Q: What does r²SCAN give for orthorhombic Fe2Co3Al (Cmmm, orthorhombic)?
A: The shear modulus G is 123 GPa and the elastic modulus is 307 GPa.

Task: estimate the r²SCAN result for tetragonal PtAg8 (I4/mmm, tetragonal).
Answer: shear modulus G 36 GPa and elastic modulus 97 GPa

Task: estimate the r²SCAN result for Co(C6H6O2N4S)2(NO3)2 (P-1).
Answer: shear modulus G 6 GPa and elastic modulus 16 GPa

Q: What does r²SCAN+U give for tetragonal CuFeGa4O8 (I-4m2, tetragonal)?
A: The shear modulus G is 71 GPa and the elastic modulus is 191 GPa.